Simulation summary

## (0 0 1)-oriented Cu$_2$AuGa surface in Pmmn, Au-terminated, with Ga beneath
r2SCAN results
surface energy σ: 0.94 J m-2

## (10$\bar{1}$1)-oriented SrAl$_2$Ge$_2$ surface in P$\bar{3}$m1, Al-terminated, with Ge beneath
r2SCAN results
surface energy σ: 0.58 J m-2